| formula | space group | method | shear modulus [GPa] | Young's modulus [GPa] |
|---|---|---|---|---|
| NiGa4SiS4 | I-4 | r2SCAN | 41.2 | 106 |
| RhPtBi4 | Cm | r2SCAN | 13 | 35 |
| tetragonal GdCo<sub>2</sub>B<sub>2</sub> | I4/mmm | PBE | 101 | 244 |
| orthorhombic Tl<sub>3</sub>SbTeSe<sub>2</sub> | P2<sub>1</sub>2<sub>1</sub>2<sub>1</sub> | r2SCAN+rVV10 | 10 | 26 |
| trigonal La<sub>3</sub>Ir<sub>5</sub>Si | P-3m1 | PBE | 49 | 133 |
| orthorhombic strontium bromide iodide | Pnma | r2SCAN | 13 | 35 |
| RbCoO2 | P4/nmm | r2SCAN+rVV10 | 21 | 57 |
| tetragonal MgMn<sub>3</sub>Rh<sub>4</sub>Te<sub>4</sub> | P-4m2 | r2SCAN | 31 | 84 |
| tetragonal LuThN<sub>2</sub> | I4<sub>1</sub>/amd | r2SCAN | 104 | 263 |
| trigonal TaVC | P3m1 | r2SCAN | 126 | 323 |
| CdCl2-type NiCl2 | R-3m | r2SCAN+U | 13 | 32 |
| tetragonal BaRu<sub>2</sub>P<sub>2</sub> | I4/mmm | r2SCAN | 52.3 | 133 |
| KNaPtC2 | P63mc | r2SCAN | 18 | 49 |
| Cs2KPbF6 | Fm-3m | r2SCAN | 15 | 39 |
| MgMoN2 | P63/mmc | r2SCAN | 202 | 483 |
| hexagonal TbMgCu | P-62m | PBE | 19 | 53 |